BaCuMgTe3 [Cmcm]
functional: r2SCAN+rVV10
imaginary part of the dielectric constant due to interband transitions at 3 eV: 1.8
imaginary part of the dielectric constant due to interband transitions at 5 eV: 10

monoclinic Y2GeO5 (yttrium oxyorthogermanate) [P21/c]
functional: r²SCAN
average atomic basin volume of yttrium from Bader analysis: 12.4 Å³
average atomic basin volume of germanium from Bader analysis: 8.2 Å³
average atomic basin volume of oxygen from Bader analysis: 14.9 Å³

K2Hg(BrO3)2(NO3)2 [Pnnm]
functional: HSE
computed VBM–CBM gap: 4.20 eV

tetragonal NiPu2Sb4 [P-4m2]
functional: r2SCAN+rVV10
cell volume per atom: 24.7 A^3/atom

trigonal AsHgO3 [P-31m]
functional: r²SCAN
electric field gradient (EFG) V_zz at arsenic nuclei: 1.78 ×10²¹ V/m²
η_Q(As): 0.00
size of the As NMR quadrupolar coupling C_Q: 13.4 MHz
highest As NQR frequency: 6.68 MHz
electric field gradient (EFG) V_zz at oxygen nuclei: -12.5 ×10²¹ V/m²
η_Q(O): 0.58

LiRhP4O12 [C2/c]
functional: HSE
computed minimum direct energy gap: 3.81 eV
computed band gap with SOC: 3.76 eV

tetragonal GaIr4Nb5 [P4/mmm]
functional: r²SCAN
electric field gradient (EFG) V_zz at gallium nuclei: -8.94 ×10²¹ V/m²
η_Q(Ga): 0.00
size of the Ga NMR quadrupolar coupling C_Q: 37.0 MHz
highest Ga NQR frequency: 18.5 MHz

monoclinic Ba6Co4O15Y2 [P2/c]
functional: HSE
magnitude of the largest Co magnetic moment within atomic spheres: 2.87 Bohr magnetons
magnitude of the largest O magnetic moment within atomic spheres: 0.26 Bohr magnetons